With r2SCAN shifted to the HSE06 gap, we obtain for NaMoO3(IO3) (space group P21) a n (E ∥ b, λ = 589 nm) of 1.99, a refractive index n for 589 nm light polarised at 27° to the c axis of 2.07 and a refractive index at 589 nm in a direction 14° from the a axis of 2.15.
With r2SCAN+rVV10 shifted to the HSE06 gap, we obtain for C7H14BiNO2S2 (space group P21, No. 4) a refractive index n for 589 nm light polarised at 15° to the c axis of 1.92, a n (E ∥ b, λ = 589 nm) of 1.96 and a refractive index at 589 nm in a direction 35° from the a axis of 1.97.